Simulation summary

| compound | space group | functional | result | experiment |
|---|---|---|---|---|
| tetragonal Sr4Ti4CN7 | P-42m | r2SCAN meta-GGA | density 4.61 g/cm^3; ΔE vs. competing phases 106 meV/atom; cohesive energy 5.56 eV/atom; DOS at the Fermi level 0.32 per eV per atom | - |
| Zr2Ta4Ni6Al | R-3m | r2SCAN meta-GGA | majority-minus-minority spin polarisation of the current 0.00 %; smallest principal value of the plasma frequency tensor 2.36 eV; largest principal plasma frequency 3.01 eV; resistivity × mean free path (ρλ) 15.8 10⁻¹⁶ Ω m²; ρ × λ (best axis) 14.1 10⁻¹⁶ Ω m²; ρ × λ (worst-case axis) 20.6 10⁻¹⁶ Ω m² | - |
| akimotoite (magnesium metasilicate) | R-3 | r2SCAN meta-GGA | bulk modulus B 212 GPa | bulk modulus = 212 GPa (ilmenite, adiabatic) |
| triclinic Sr3Ge2As4 | P-1 | DFT (PBEsol) | density 4.88 g/cm^3; ΔE vs. competing phases 20 meV/atom | - |
| TaNb29O31 | P4 | r2SCAN meta-GGA | magnetic moment 0.00 Bohr magnetons per atom | - |
| triclinic Bi3HfZrTa11O36 | P1 | r2SCANh | magnetic moment 0.00 Bohr magnetons per atom | - |
| monoclinic TlBi4In7S18 | Pm | r2SCAN meta-GGA | mean atomic volume 24.6 Å3/atom | - |
| orthorhombic Na3Au | Cmcm | r2SCAN+rVV10 | formation energy from the elements -0.15 eV/atom | - |